methylated amorphous SiO$_2$ with 2.8 × 10¹⁴ Si-CH$_3$/cm² and 1.4 × 10¹⁴ OH/cm² (SiOCH model), reaction O-H* + IMe → O* and (IMe·H)* (IMe = 1,3-dimethylimidazol-2-ylidene), 1.45 nm² surface unit cell
functional: ωB97M-V//r2SCAN+rVV10 with a CCSD(T) cluster correction
remark: r2SCAN+rVV10 missed its lab check on barriers; one patch of a glass that a learned potential made; the slab may have a lower form
ΔE‡ relative to the separated reactants: -1.15 eV